Calculated properties

Calculations on AgNO3 in R-3c with HSE06@PBE yield a calculated lowest direct bandgap of 3.224 eV.

With HSE06@PBE, we obtain for a 2D form of gallium monotelluride an electron affinity of 3.22 eV.

Calculations on TaVO5 in P2_1/m, no. 11 (-1.2% (001) biaxial strain) with GGA-PBEsol (remark: doubtful) yield an electron band mass of 4.49 mₑ.

With PET-OMAD-S (machine-learned potential), we obtain for TaMoN in P3m1, no. 156 (remark: without LO-TO splitting) a highest Γ-point phonon frequency of 542 cm-1.

With r²SCAN, we obtain for PbHgSTe in Pmm2 an average volume per atom of 30.4 A^3/atom.

With HSE06@PBE, we obtain for SnGe2Se3 in C2/m, no. 12 a calculated band-gap energy of 0.00 eV.

Calculations on ordered HgS0.5Se0.25Te0.25 in P1, no. 1 (ordered Cm structure with 54% unlike-atom pairs) with Stillinger-Weber (force field) yield an energy relative to the Cm ordering with 46% unlike pairs of -7.160 meV/atom.

With GGA-PBEsol, we obtain for wurtzite cadmium(II) telluride ([1-100] axis strained uniaxially by +0.5%) a mean lateral strain ε_lat of -0.172 %.

Experiment gives HfO2 (phase not stated) a band gap of 5.9 eV. With GW (G0W0@PBE), we obtain for rutile HfO2 in P42/mnm a calculated band-gap energy of 5.81 eV.

Calculations on ordered LiCl0.8Br0.2 in I4/mmm, no. 139 (at p = 16 GPa) with PET-OMAD-S (machine-learned potential) yield a frequency of the lowest Γ-point optical mode (negative values denote imaginary frequencies) of 62.03 cm-1.

Calculations on K6AuCuO2 in P-6m2, no. 187 with GGA-PBEsol yield a density ρ of 2.897 g/cm^3, an average nearest-neighbor distance ⟨dNN⟩ of 2.745 Å, an a of 7.227 Å, a lattice constant c of 6.679 Å and an avg. NN distance at the K site (2 neighbors) of 2.527 Å.

Calculations on BiSb3Se3Te3 in R3m, no. 160 with PBE+D3(BJ) (remark: doubtful: the gap is so narrow that the bands may be crossed or inverted) yield a calculated band-gap energy of 0.13 eV.